Simulation summary

## gaseous CrOCl4, name: tetrachlorooxochromium
ωB97M-V//ωB97X-D3(BJ) results
remark: spin-contaminated
Cr 3d contribution to the hole orbital after ionisation without geometry relaxation: 61 %
Cl 3p contribution to the hole orbital after ionisation without geometry relaxation: 35 %
RMS radius of the orbital vacated by vertical ionization: 1.4 Å